At the ωB97X-D3(BJ) level, the silyl-transfer reaction SiH2I2 + Si2H6 → SiH3SiHI2 + SiH4 in the gas phase shows an entropy of activation at 298 K and 1 bar (singlet pathway, from separated reactants) of -172.6 J/(mol K) and a ΔZPE‡ (singlet, relative to separated reactants) of 8.4 kJ/mol. According to ωB97X-D3(BJ), the gas-phase silylation Ti(N(CH3)2)2Cl2 + SiH4 → Ti(N(CH3)2)(SiH3)Cl2 + HN(CH3)2 has an entropy of activation at 298 K and 1 bar (singlet pathway, from separated reactants) of -151.2 J/(mol K) and a ΔZPE‡ (singlet, relative to separated reactants) of 1.7 kJ/mol. At the ωB97X-D3(BJ) level, the gas-phase abstraction MoCl5 + H → MoCl4 + HCl shows a transition-state entropy relative to the separated reactants at 298 K and 1 bar for the triplet pathway of -88.8 J/(mol K) and a zero-point vibrational energy (ZPVE) contribution to the enthalpy of activation from the isolated reactants on the triplet surface of 2.4 kJ/mol. According to ωB97X-D3(BJ), the homogeneous gas reaction MoOCl3 + H2O → Mo(OH)2Cl3 (addition route) has an entropy of activation at 298 K and 1 bar (doublet pathway, from separated reactants) of -161.8 J/(mol K) and a zero-point vibrational energy contribution to the enthalpy of activation from separated reactants along the doublet path of -0.2 kJ/mol.